Calculated properties

Within PET-MAD-S 1.6 (machine-learned potential), VCrB$_{2}$ [No. 38] is found to have a volume of 8.6 Å³/atom.
MgO$_{4}$ [No. 10] was studied in RPA@r2SCAN (remark: doubtful: it includes the strain energy of another functional's geometry), where its formation energy equals -0.81 eV/atom.
Within DFT (r2SCAN), BaZnBO$_{3}$F [No. 174] is found to have a calculated smallest direct gap of 4.823 eV.
ordered BeS$_{0.5}$Se$_{0.5}$ [No. 115] (uniaxially strained by -1.6% along [110]) was studied in CHGNet 0.3.0 (machine-learned potential), where its volume equals 15.9 Å³/atom.